We ran RPBE on rescaled r2SCAN geometries on an unsupported 0.62-nm-thick nanosheet with (111) faces, made of copper (space group Fm-3m) (slab of 3 atomic layers, ordered Cl adlayer (9 atoms/nm²) on the top surface, 300 K, transport along [1-21]) (remark: not checked against measurements; the adsorbed atoms are so close that they probably repel and overlap) and found that its ballistic conductance per width (Fermi level shifted by -0.2 eV) is 8.87 G₀/nm, its ballistic conductance per width (Fermi level shifted by -0.1 eV) is 8.65 G₀/nm, its ballistic conductance per width (Fermi level shifted by +0.1 eV) is 9.24 G₀/nm and its ballistic conductance per width (Fermi level shifted by +0.2 eV) is 9.48 G₀/nm.
When Si_C in 4H-silicon carbide (space group P63mc) (4H polytype, charge +1, nearly C3v symmetry, local vibrational mode: the only one, in a phonon gap) is calculated with PBEsol at r2SCAN's lattice (remark: its lab check passed, but had no case like this; may depend on the cell's size and k-points), the harmonic wavenumber is 649 cm-1.
We ran rev-vdW-DF2 on Ru in place of one Ni atom 1.7 Å below the ferromagnetic Ni(100) surface and found that its height of Ru above the clean surface's top atoms is -1.62 Å, its displacement of Ru from the lattice site is 0.07 Å, its distance from Ru to the nearest Ni is 2.45 Å, its Bader charge of Ru is -0.02 e, its change in the slab's magnetic moment is -0.4 μB and its largest displacement of a host atom is 0.08 Å.
When Mo(CO)6 adsorbed on a full inhibitor layer of 1,3-dimethylimidazol-2-ylidene (bound by IMe + H* → C5H9N2*; 0.7 per nm²) on amorphous SiO2 surface bearing 4.1 OH groups per nm² (slab cell with a surface area of 1.45 nm²) is calculated with optB88-vdW//r2SCAN+rVV10 (remark: not checked against measurements; one patch of a glass that a learned potential made; the slab has a lower form), the molecular adsorption energy (negative if bound) is -0.74 eV.
We ran rev-vdW-DF2 on AlHF2 adsorbed on Mo(110) (remark: a bond is so stretched that an adsorbate may be little more than its pieces) and found that its zero-point energy change on adsorption is 0 eV, its net Bader charge on the adsorbate is -0.51 e, its work function change on adsorption (one adsorbate per 1.12 nm²) is 0.57 eV and its highest harmonic wavenumber of the adsorbate is 1387 cm-1.
When an isolated Ne⁰–La⁰ atom pair (lowest state found, E(AB) − E(A) − E(B)) is calculated with scalar-relativistic CCSD(T) (remark: not checked against measurements; less sure, as one determinant describes the pair poorly), the interaction energy (1.3 Å apart) is 27.87 eV.
When the gas-phase reaction P(OtBu)3 + H2O → P(OH)(OtBu)2 + tBuOH is calculated with ωB97M-V//PBE0-D3(BJ) (remark: not checked against measurements), the reaction enthalpy at 298 K is 0.7 kJ/mol, the Gibbs energy of reaction at 298 K and 1 bar is -12 kJ/mol, the Gibbs energy of reaction at 500 K and 1 bar is -22 kJ/mol and the Gibbs energy of reaction at 700 K and 1 bar is -32 kJ/mol.
We ran HSE06-D3(BJ)//r2SCAN+rVV10 on the etch step (*N)2(*NH)Si(NH2) + FNO(g) → (*N)2(*NH)SiF + NH2(NO)(g) (FNO replacing NH2) on β-Si3N4(0001) with surface densities of 6.0 NH2/nm² and 6.0 NH/nm² (A = 1.50 nm² per surface cell) (remark: r2SCAN+rVV10 missed its lab check on barriers; a lower path may exist) and found that its activation barrier (from the adsorbed state) is 0.68 eV, its transition-state energy (relative to the separated reactants) is 0.50 eV and its reverse barrier (from the adsorbed products) is 2.66 eV.
When an H atom (neighbours Ga at 1.57 Å (which has 3 O), Zn at 2.03 Å (4 O); nearest O at 2.37 and 2.71 Å) at an O vacancy holding one H (charge +1; as H on metal; the missing O was bonded to 2 Ga and 1 Zn; nearest metals Ga at 1.8 Å, Zn at 2.1 Å, Ga at 2.3 Å, Zn at 2.9 Å and In at 3.2 Å) in amorphous In-Ga-Zn oxide (In:Ga:Zn = 2:1:2) is calculated with r²SCAN (remark: such values missed their lab check, which had only other elements; a learned potential made the glass), the quadrupole coupling C_Q of ²H is 0.072 MHz and the field-gradient asymmetry η is 0.16.
When the intermediate in the aqueous cleavage of the Ge-Ge bond of GeH(GeH3)(SiH3)-GeH3 (a cluster model of SiGe) by F⁻ (3 further explicit waters, etchant at 1 mol/L, direct path with no adduct; at this point: with the bond broken and a new group on the center) is calculated with B3LYP-D4/C-PCM, the Ge-Ge distance (bond to the leaving group) is 3.637 Å, the Ge-F distance (new bond) is 1.895 Å and the angle between the new bond and the bond to the leaving group is 167 degrees.
When a C atom (bonded to H and 3 F) of intact adsorbed CHF3 on amorphous HfO2 with 6.7 OH per nm² (coverage 0.84 per nm²) is calculated with r2SCAN on r2SCAN+rVV10 geometries (remark: one small patch, and a learned potential made the glass), the Bader charge of C (ground state) is 1.73 e, the Bader charge of C (with the core hole, counting its charge) is 0.88 e and the adsorbate's gain of Bader electrons with the core hole (which overstates the charge transfer) is 0.12.
When the reactant complex of the gas-phase oxidative addition Ru(cymene) + HI → RuH(cymene)I (triplet; cymene: p-cymene) is calculated with r2SCAN-D4//ωB97X-D3(BJ) (ωB97X-V for some structures) (remark: not checked against measurements), the enthalpy at 298 K relative to the separated reactants is -93.2 kJ/mol.
We ran HSE06 on r2SCAN geometries on SiGe (F-43m) with In on 3.7% of the Si sites (8.7×10²⁰ cm⁻³) (ordered alloy, periodic array of neutral dopants, at the undoped r2SCAN lattice, no spin-orbit coupling) (remark: this method missed its lab check) and found that its calculated change in the band gap (undoped host with as many holes in jellium) is -0.012 eV, its optical effective mass (undoped host with as many holes in jellium) is 0.326 m_e and its unscreened plasma energy (undoped host with as many holes in jellium) is 1.92 eV.
When an O atom (bonded to 2 In and 2 Zn; 3.64 Å from the defect) at an O vacancy (charge 0; the missing O was bonded to 4 In; nearest metals In at 1.7 Å, In at 2.1 Å, In at 2.2 Å, In at 2.4 Å and Ga at 3.4 Å) in a-InGaZnO (In:Ga:Zn = 3:1:2) is calculated with r²SCAN (remark: such values missed their lab check; a learned potential made the glass; includes a lasting rearrangement of the glass), the quadrupole coupling C_Q of ¹⁷O is 2.23 MHz and the field-gradient asymmetry η is 0.36.
When H-substituted beta-Ga2O3 (C2/m, O-site fraction 1.67%, dopant concentration 9.5×10²⁰ cm⁻³) (neutral impurity under periodic boundary conditions, site surrounded by 3 Ga (1 being tetrahedral), site-symmetry group m (Cs), cell held at the undoped r2SCAN lattice, without spin-orbit coupling) is calculated with r²SCAN (remark: not checked against measurements; another form is close in energy, and other methods may prefer it), the dopant scattering potential for electrons (rms matrix element times cell volume, between states 0.67 Å⁻¹ apart and 1.19 eV from the band edge) is 100 eV Å³.
When B_Sb in aluminum antimonide (charge state -2, free-carrier scattering neglected, defect concentration 1 × 10²⁰ cm⁻³) is calculated with PBEsol (partly with r2SCAN force constants) + T-matrix and Boltzmann transport (remark: the same calculation in r2SCAN missed its lab check on dopants that give free carriers; the defect's scattering is probably a little low), the lattice thermal conductivity at 300 K (free paths limited by boundaries to 20 nm) is 3.37 W/(m K), the lattice thermal conductivity at 300 K (free paths limited by boundaries to 100 nm) is 6.49 W/(m K) and the lattice thermal conductivity at 300 K (free paths limited by boundaries to 1000 nm) is 12.8 W/(m K).